Calculated properties

We ran BLYP on Nb2Rb3AsSe11 (space group No. 9) (remark: it relaxed far from the starting structure) and found that its formation energy per atom is -0.8 eV/atom.
We ran revTPSS on TlAsSe2 (space group No. 14) and found that its formation energy per atom is -0.2 eV/atom.